First-principles data

At the DFT (r2SCAN) level, W2TiVO8 [Pmmm] (remark: doubtful) shows a volume per atom of 10.7 Å³ per atom.
According to PET-OMat-S (machine-learned potential), C₅Si₄Ta [No. 8] has a lowest zone-center optical phonon frequency (negative if imaginary) of 76.00 cm^-1.